DFT results

We ran DFT (r2SCAN) on the point defect Cd_Al (4-fold site) in CaAl2SiO6 [Cc] (on 1 of 8 sublattice sites) and found that its total magnetic moment per cell is 1 Bohr magnetons and its highest spin magnetic moment among all atomic sites is 0.435 Bohr magnetons.
When the point defect Zr_V (site 1 of 3) in V5S8 (pentavanadium octasulfide) [C2/m] (on 1 of 10 sublattice sites) is calculated with DFT (r2SCAN), the total magnetic moment per cell is 17 Bohr magnetons and the highest spin magnetic moment among all atomic sites is 1.984 Bohr magnetons.
We ran DFT (r2SCAN) on the point defect Te_V in mcbirneyite (copper(II) orthovanadate) (on 1 of 4 sublattice sites) and found that its total magnetic moment per cell is 5 Bohr magnetons and its highest spin magnetic moment among all atomic sites is 0.652 Bohr magnetons.
When Sn substituting for As in AsNbO4 [P-1] (1 in 6) is calculated with rVV10, the total magnetic moment per cell is 1 Bohr magnetons and the highest spin magnetic moment among all atomic sites is 0.133 Bohr magnetons.